Computed values

r2SCAN predicts that Pt₂HfSi [Cmcm] (remark: metallic, and in good metals electrons carry most of the heat) has a K/G of 2.53, a vl of 4.68 km s⁻¹, a shear sound velocity of 2.38 km s⁻¹, a vm of 2.67 km s⁻¹, a Debye temperature θD of 316 K and a minimum lattice thermal conductivity of 0.83 W/(m K).

r2SCAN gives Mg₁₂Zn₂In₅ [C2/m] a Vzz at the Zn nucleus of 2.13 ×10²¹ V/m², an asymmetry parameter of the electric field gradient at Zn of 0.64, an absolute value of eQV_zz/h at the zinc nucleus of 6.29 MHz and a highest pure quadrupole resonance frequency of zinc of 1.77 MHz.

r2SCAN gives ScMgAu₂Si₂ [P-6m2] a distance between the nearest gold and silicon atoms of 2.49 angstrom, a distance between the nearest scandium and silicon atoms of 2.78 angstrom and a distance between the nearest magnesium and gold atoms of 2.84 angstrom.

r2SCAN predicts that ScPdPtAl [F-43m] has a Sc 3d orbital occupancy per atom of 1.8, a centre of gravity of the occupied Sc 3d states with respect to the Fermi energy of -3.09 eV, a Pd 4d orbital occupancy per atom of 9.3, a centre of gravity of the occupied Pd 4d states with respect to the Fermi energy of -3.66 eV, a Pt 5d orbital occupancy per atom of 9.0 and a centre of gravity of the occupied Pt 5d states with respect to the Fermi energy of -3.95 eV.

r2SCAN gives CuZn5 [Cm] a modulus of rigidity (G) of 59.5 GPa, an elastic modulus (E) of 151 GPa, a Poisson's ratio σ of 0.27, a mass density of 8.04 g/cm^3, a bulk modulus of elasticity of 107 GPa and an A^U of 0.13.

r2SCAN gives La₃Y₂Au₃ [Immm] a density of states at the Fermi level with spin-orbit coupling of 0.86 per eV per atom.

r2SCAN+rVV10 gives ordered Sb₂Se₁.₅S₁.₅ [Pmc2₁] an energy offset between the first and second valence bands of 0.00 eV.

r2SCAN+rVV10 gives HfSbTe [Immm] a volume-specific absorption cross-section σ_abs/V of a small sphere in H₂O (400–700 nm) of 11 μm²/μm³ and a volume-specific absorption cross-section σ_abs/V of a small sphere in H₂O (700–1350 nm) of 4.8 μm²/μm³.

r2SCAN+U gives Mg2CoWO6 [P21/c] a formation enthalpy of -2.35 eV/atom.

r2SCAN predicts that ordered Ba₁.₅Ca₀.₅Pb [Ibam] has a Vzz at the Ca nucleus of -0.45 ×10²¹ V/m², an asymmetry parameter of the electric field gradient at Ca of 0.47, an absolute value of eQV_zz/h at the calcium nucleus of 0.445 MHz, a highest pure quadrupole resonance frequency of calcium of 0.093 MHz, a Vzz at the Pb nucleus of 10.2 ×10²¹ V/m² and an asymmetry parameter of the electric field gradient at Pb of 0.17.

r2SCAN predicts that BaSrCa₂Pt [P4/mmm] has a mean ε2 over 800–2500 nm (interband only, no Drude term) of 26.

r2SCAN+rVV10 gives Ba6IrPd [C2/m] a Ba 5p orbital occupancy per atom of 6.0, a centre of gravity of the occupied Ba 5p states with respect to the Fermi energy of -14.16 eV, an Ir 5d orbital occupancy per atom of 8.9, a centre of gravity of the occupied Ir 5d states with respect to the Fermi energy of -1.95 eV, a Pd 4d orbital occupancy per atom of 9.7 and a centre of gravity of the occupied Pd 4d states with respect to the Fermi energy of -2.86 eV.